First-principles data

Q: What does HSE06 + Boltzmann transport with a constant mean free path give for Mg₅In₂ (Ibam, no. 72) (r2SCAN-relaxed structure, c < a < b) (remark: the same calculation in r2SCAN missed its lab check)?
A: The ordinary R_H (B ∥ a, B → 0, 295 K) is -1.77 ×10⁻¹⁰ m³/C, the ordinary R_H (B ∥ b, B → 0, 295 K) is -0.702 ×10⁻¹⁰ m³/C, the low-field ordinary Hall coefficient R_H at 295 K for B ∥ c is 0.107 ×10⁻¹⁰ m³/C and the low-field ordinary Hall constant at 295 K, averaged over field directions (positive if hole-like) is -0.790 ×10⁻¹⁰ m³/C.

Task: estimate the HSE06 + Boltzmann transport with a constant mean free path result for Pd₂Zn (Pnma, no. 62) (structure optimized with r2SCAN, axes chosen so that c > a > b) (remark: the same calculation in r2SCAN missed its lab check).
Answer: ordinary R_H (B ∥ a, B → 0, 295 K) -7.32 ×10⁻¹⁰ m³/C, ordinary R_H (B ∥ b, B → 0, 295 K) -1.79 ×10⁻¹⁰ m³/C, low-field ordinary Hall coefficient R_H at 295 K for B ∥ c 0.467 ×10⁻¹⁰ m³/C and low-field ordinary Hall constant at 295 K, averaged over field directions (positive if hole-like) -2.88 ×10⁻¹⁰ m³/C

Q: What does PBEsol + Boltzmann transport with a constant relaxation time give for LiRhGa2 (Fm-3m) (r2SCAN structure) (remark: the same calculation in r2SCAN missed its lab check on Hall coefficients for a constant mean free path)?
A: The 295 K ordinary Hall coeff. (low field, − for electrons, + for holes) is 0.978 ×10⁻¹⁰ m³/C.

Q: What does r2SCAN + spin-orbit coupling + Boltzmann transport with a constant relaxation time give for tetragonal Nb₅Ge₃ (r²SCAN geometry) (remark: the same calculation in r2SCAN missed its lab check on Hall coefficients for a constant mean free path)?
A: The ordinary R_H (B ∥ a, B → 0, 295 K) is -13.6 ×10⁻¹⁰ m³/C, the low-field ordinary Hall coefficient R_H at 295 K for B ∥ c is -4.06 ×10⁻¹⁰ m³/C and the low-field ordinary Hall constant at 295 K, averaged over field directions (positive if hole-like) is -10.4 ×10⁻¹⁰ m³/C.

Q: What does PBEsol + Boltzmann transport with a constant relaxation time give for LaNiIn (P-62m, no. 189) (r²SCAN geometry) (remark: the same calculation in r2SCAN missed its lab check on Hall coefficients for a constant mean free path; so anisotropic that a polycrystal's value can lie far from the mean)?
A: The ordinary R_H (B ∥ a, B → 0, 295 K) is 3.05 ×10⁻¹⁰ m³/C, the low-field ordinary Hall coefficient R_H at 295 K for B ∥ c is 7.17 ×10⁻¹⁰ m³/C and the low-field ordinary Hall constant at 295 K, averaged over field directions (positive if hole-like) is 4.42 ×10⁻¹⁰ m³/C.

Task: estimate the LAK + Boltzmann transport with a constant mean free path result for LaAuCd (P-62m, no. 189) (r²SCAN geometry) (remark: the same calculation in r2SCAN missed its lab check; a component's sign depends on the scattering that is assumed).
Answer: ordinary R_H (B ∥ a, B → 0, 295 K) -0.215 ×10⁻¹⁰ m³/C, low-field ordinary Hall coefficient R_H at 295 K for B ∥ c 2.61 ×10⁻¹⁰ m³/C and low-field ordinary Hall constant at 295 K, averaged over field directions (positive if hole-like) 0.727 ×10⁻¹⁰ m³/C

Task: estimate the r2SCAN + Boltzmann transport with a constant mean free path result for Li₃Zn₂Sn₄ (P6₃/mmc, no. 194) (r²SCAN geometry) (remark: this method missed its lab check).
Answer: ordinary R_H (B ∥ a, B → 0, 295 K) 11.4 ×10⁻¹⁰ m³/C, low-field ordinary Hall coefficient R_H at 295 K for B ∥ c 13.8 ×10⁻¹⁰ m³/C and low-field ordinary Hall constant at 295 K, averaged over field directions (positive if hole-like) 12.2 ×10⁻¹⁰ m³/C

Q: What does HSE06 + Boltzmann transport with a constant relaxation time give for Sc₃PbC (Pm-3m, no. 221) (r²SCAN geometry) (remark: the same calculation in r2SCAN missed its lab check on Hall coefficients for a constant mean free path)?
A: The 295 K ordinary Hall coeff. (low field, − for electrons, + for holes) is -4.35 ×10⁻¹⁰ m³/C.

Q: What does r2SCAN + Boltzmann transport with a constant mean free path give for SrAg (Pnma, no. 62) (r2SCAN-relaxed structure, b < c < a) (remark: this method missed its lab check; the bands' parts of the mean Hall coefficient nearly cancel, so unequal scattering could change even its sign)?
A: The ordinary R_H (B ∥ a, B → 0, 295 K) is 4.22 ×10⁻¹⁰ m³/C, the ordinary R_H (B ∥ b, B → 0, 295 K) is -1.97 ×10⁻¹⁰ m³/C, the low-field ordinary Hall coefficient R_H at 295 K for B ∥ c is -0.016 ×10⁻¹⁰ m³/C and the low-field ordinary Hall constant at 295 K, averaged over field directions (positive if hole-like) is 0.745 ×10⁻¹⁰ m³/C.

Task: estimate the r2SCAN + Boltzmann transport with a constant relaxation time result for YTe₂ (P4/nmm, no. 129) (r²SCAN geometry) (remark: this method missed its lab check on Hall coefficients for a constant mean free path; without dispersion, so weakly bound layers or chains may lie too far apart; may not be converged; so anisotropic that a polycrystal's value can lie far from the mean; numerically unsure, as it hardly conducts in one direction).
Answer: ordinary R_H (B ∥ a, B → 0, 295 K) -16.5 ×10⁻¹⁰ m³/C, low-field ordinary Hall coefficient R_H at 295 K for B ∥ c 0.945 ×10⁻¹⁰ m³/C and low-field ordinary Hall constant at 295 K, averaged over field directions (positive if hole-like) -10.7 ×10⁻¹⁰ m³/C

Task: estimate the r2SCAN + spin-orbit coupling + Boltzmann transport with a constant relaxation time result for tetragonal Pt₃Al (P4/mbm, no. 127) (r²SCAN geometry) (remark: the same calculation in r2SCAN missed its lab check on Hall coefficients for a constant mean free path; the mean Hall coefficient's sign depends on the scattering that is assumed).
Answer: ordinary R_H (B ∥ a, B → 0, 295 K) 2.77 ×10⁻¹⁰ m³/C, low-field ordinary Hall coefficient R_H at 295 K for B ∥ c 5.47 ×10⁻¹⁰ m³/C and low-field ordinary Hall constant at 295 K, averaged over field directions (positive if hole-like) 3.67 ×10⁻¹⁰ m³/C

Task: estimate the r2SCAN + Boltzmann transport with a constant relaxation time result for HfReSi (P-62m) (r2SCAN structure) (remark: this method missed its lab check on Hall coefficients for a constant mean free path; so anisotropic that a polycrystal's value can lie far from the mean).
Answer: ordinary R_H (B ∥ a, B → 0, 295 K) 8.64 ×10⁻¹⁰ m³/C, low-field ordinary Hall coefficient R_H at 295 K for B ∥ c 23.6 ×10⁻¹⁰ m³/C and low-field ordinary Hall constant at 295 K, averaged over field directions (positive if hole-like) 13.6 ×10⁻¹⁰ m³/C

Task: estimate the LAK + Boltzmann transport with a constant mean free path result for HfIr₃B₄ (P6₃/m, no. 176) (r²SCAN geometry) (remark: the same calculation in r2SCAN missed its lab check; so anisotropic that a polycrystal's value can lie far from the mean).
Answer: ordinary R_H (B ∥ a, B → 0, 295 K) -6.75 ×10⁻¹⁰ m³/C, low-field ordinary Hall coefficient R_H at 295 K for B ∥ c 0.110 ×10⁻¹⁰ m³/C and low-field ordinary Hall constant at 295 K, averaged over field directions (positive if hole-like) -4.46 ×10⁻¹⁰ m³/C

Q: What does PBEsol + Boltzmann transport with a constant relaxation time give for NbBe3 (R-3m) (r2SCAN structure) (remark: the same calculation in r2SCAN missed its lab check on Hall coefficients for a constant mean free path)?
A: The ordinary R_H (B ∥ a, B → 0, 295 K) is -1.09 ×10⁻¹⁰ m³/C, the low-field ordinary Hall coefficient R_H at 295 K for B ∥ c is -5.19 ×10⁻¹⁰ m³/C and the low-field ordinary Hall constant at 295 K, averaged over field directions (positive if hole-like) is -2.46 ×10⁻¹⁰ m³/C.

Task: estimate the LAK + Boltzmann transport with a constant relaxation time result for In4PbBi3 (I4/mcm) (r2SCAN structure) (remark: the same calculation in r2SCAN missed its lab check on Hall coefficients for a constant mean free path; without dispersion, so weakly bound layers or chains may lie too far apart; so anisotropic that a polycrystal's value can lie far from the mean).
Answer: ordinary R_H (B ∥ a, B → 0, 295 K) 13.4 ×10⁻¹⁰ m³/C, low-field ordinary Hall coefficient R_H at 295 K for B ∥ c 6.14 ×10⁻¹⁰ m³/C and low-field ordinary Hall constant at 295 K, averaged over field directions (positive if hole-like) 11.0 ×10⁻¹⁰ m³/C

Task: estimate the r2SCAN + spin-orbit coupling + Boltzmann transport with a constant relaxation time result for LuRhGe (Pnma, no. 62) (structure optimized with r2SCAN, axes chosen so that c > a > b) (remark: the same calculation in r2SCAN missed its lab check on Hall coefficients for a constant mean free path).
Answer: ordinary R_H (B ∥ a, B → 0, 295 K) 3.45 ×10⁻¹⁰ m³/C, ordinary R_H (B ∥ b, B → 0, 295 K) 2.44 ×10⁻¹⁰ m³/C, low-field ordinary Hall coefficient R_H at 295 K for B ∥ c -3.10 ×10⁻¹⁰ m³/C and low-field ordinary Hall constant at 295 K, averaged over field directions (positive if hole-like) 0.930 ×10⁻¹⁰ m³/C

Task: estimate the r2SCAN + Boltzmann transport with a constant mean free path result for MgIr2 (P63/mmc) (r2SCAN structure) (remark: this method missed its lab check).
Answer: ordinary R_H (B ∥ a, B → 0, 295 K) 2.63 ×10⁻¹⁰ m³/C, low-field ordinary Hall coefficient R_H at 295 K for B ∥ c 2.02 ×10⁻¹⁰ m³/C and low-field ordinary Hall constant at 295 K, averaged over field directions (positive if hole-like) 2.43 ×10⁻¹⁰ m³/C

Task: estimate the LAK + Boltzmann transport with a constant mean free path result for TlCu4Se3 (P4/mmm) (r2SCAN structure) (remark: the same calculation in r2SCAN missed its lab check; the mean Hall coefficient's sign depends on the scattering that is assumed; so anisotropic that a polycrystal's value can lie far from the mean).
Answer: ordinary R_H (B ∥ a, B → 0, 295 K) 4.21 ×10⁻¹⁰ m³/C, low-field ordinary Hall coefficient R_H at 295 K for B ∥ c 8.79 ×10⁻¹⁰ m³/C and low-field ordinary Hall constant at 295 K, averaged over field directions (positive if hole-like) 5.74 ×10⁻¹⁰ m³/C

Q: What does PBEsol + Boltzmann transport with a constant mean free path give for Cu3Au-type PdCu₃ (r²SCAN geometry) (remark: the same calculation in r2SCAN missed its lab check)?
A: The 295 K ordinary Hall coeff. (low field, − for electrons, + for holes) is -0.325 ×10⁻¹⁰ m³/C.

Q: What does PBEsol + Boltzmann transport with a constant relaxation time give for Nb₂CS MAX phase (r²SCAN geometry) (remark: the same calculation in r2SCAN missed its lab check on Hall coefficients for a constant mean free path; a component's sign depends on the scattering that is assumed; so anisotropic that a polycrystal's value can lie far from the mean)?
A: The ordinary R_H (B ∥ a, B → 0, 295 K) is 0.372 ×10⁻¹⁰ m³/C, the low-field ordinary Hall coefficient R_H at 295 K for B ∥ c is 1.36 ×10⁻¹⁰ m³/C and the low-field ordinary Hall constant at 295 K, averaged over field directions (positive if hole-like) is 0.701 ×10⁻¹⁰ m³/C.

Q: What does PBEsol + Boltzmann transport with a constant mean free path give for BaGa₄ (I4/mmm, no. 139) (r²SCAN geometry) (remark: the same calculation in r2SCAN missed its lab check; the mean Hall coefficient's sign depends on the scattering that is assumed)?
A: The ordinary R_H (B ∥ a, B → 0, 295 K) is -0.855 ×10⁻¹⁰ m³/C, the low-field ordinary Hall coefficient R_H at 295 K for B ∥ c is -4.92 ×10⁻¹⁰ m³/C and the low-field ordinary Hall constant at 295 K, averaged over field directions (positive if hole-like) is -2.21 ×10⁻¹⁰ m³/C.

Q: What does r2SCAN + spin-orbit coupling + Boltzmann transport with a constant mean free path give for Lu₅Sn₃ (P6₃/mcm, no. 193) (r²SCAN geometry) (remark: the same calculation in r2SCAN missed its lab check; may not be converged)?
A: The ordinary R_H (B ∥ a, B → 0, 295 K) is -10.3 ×10⁻¹⁰ m³/C, the low-field ordinary Hall coefficient R_H at 295 K for B ∥ c is -11.0 ×10⁻¹⁰ m³/C and the low-field ordinary Hall constant at 295 K, averaged over field directions (positive if hole-like) is -10.5 ×10⁻¹⁰ m³/C.

Q: What does PBEsol + Boltzmann transport with a constant mean free path give for LiRhIn2 (Fm-3m) (r2SCAN structure) (remark: the same calculation in r2SCAN missed its lab check)?
A: The 295 K ordinary Hall coeff. (low field, − for electrons, + for holes) is 0.766 ×10⁻¹⁰ m³/C.

Q: What does PBEsol + Boltzmann transport with a constant mean free path give for CaPdSi (P2₁/c, no. 14) (structure optimized with r2SCAN, axes chosen so that c > a > b) (remark: the same calculation in r2SCAN missed its lab check; a component's sign depends on the scattering that is assumed)?
A: The low-field ordinary Hall constant at 295 K, averaged over field directions (positive if hole-like) is 0.441 ×10⁻¹⁰ m³/C.